Computed values

Calculations on an Ag–Al defect pair (Ag_Zn–Al_Zn) in ZnO (charge 0, atom: Ag with 4 O at 2.24 to 2.37 Å, part of the defect) with r2SCAN yield a Bader charge of Ag (ground state) of 0.55 e.

Calculations on interstitial Ag in amorphous Zr2Al2O7 (charge: 0, configurational average over supercells) with r2SCAN (remark: a learned potential made the glass; charge or spin leaves the guest in some cells) yield a Bader charge of Ag (at the transition state of migration) of 0.36 e, a net spin moment (at the transition state of migration) of 1 μB, a distance from Ag to its nearest atom (at the transition state of migration) of 2.14 Å and a strain energy of the glass (at the transition state of migration) of 2.81 eV.